First-principles data

* diamond (carbon), point defect Zr_C, charge +1, spin 1/2, about Cs symmetry, nucleus: C with 4 C at 1.48 to 1.57 Å, 3.28 Å from the atom with the most spin, mean of 2 alike: PBEsol on HSE06 geometries ¹³C isotropic hyperfine parameter a_iso 11.8 MHz, dipolar ¹³C hyperfine coupling constant T (A∥ = a_iso + 2T) 0.70 MHz, Voronoi atomic spin population ρ 0.006 electrons